First-principles data

Compound; Symmetry; Case; measured; Theory; Remark; Result
Al4B3P3As4; No. 160; uniaxial strain ∥ [0001]: +1.5%; -; AK13; -; harmonic average of the effective mass of holes over crystal directions 0.359 m_0
beta-tridymite silicon dioxide; No. 194; under +1.2% shear between [1-100] and [0001]; -; PBEsol; doubtful; harmonic average of the effective mass of holes over crystal directions 1.459 m_0
15R-SiC; R3m; +1.5% shear strain between [11-20] and [1-100]; unstrained SiC (6H, P63mc): hole mass = 1 m_e; AK13; -; harmonic average of the effective mass of holes over crystal directions 0.749 m_0
CaIn2Te4; No. 97; -4.5% (001) biaxial strain, out-of-plane dimension fixed; -; revTPSS; -; harmonic average of the effective mass of holes over crystal directions 0.400 m_0
MgAl2O4; Cmce; -; -; HSE06; doubtful; harmonic average of the effective mass of holes over crystal directions 1.651 m_0
AgHgSI; No. 51; -; -; r2SCAN; -; harmonic average of the effective mass of holes over crystal directions 1.276 m_0
LaAgO3; No. 40; -; -; r2SCAN; -; harmonic average of the effective mass of holes over crystal directions 2.137 m_0
InAl5Sb6; No. 6; (001) plane strained biaxially by -1%; -; LDA; -; harmonic average of the effective mass of holes over crystal directions 0.163 m_0
C7H8O2Te; P-1; at 1 GPa; -; rVV10; -; harmonic average of the effective mass of holes over crystal directions 1.766 m_0
Ca2AgCuS2F2; No. 115; fixed Sr2AgCuS2F2 cell; -; rSCAN; -; harmonic average of the effective mass of holes over crystal directions 1.090 m_0
CsKGe2P2; P3m1; -; -; r2SCAN; -; "harmonic average of the effective mass of holes over crystal directions 0.390 m_0; median photon energy hν for optical transitions 4.018 eV"
RbKC2O2; Cmcm; -1.5% uniaxial strain along [010]; -; PBEsol; doubtful; harmonic average of the effective mass of holes over crystal directions 2.400 m_0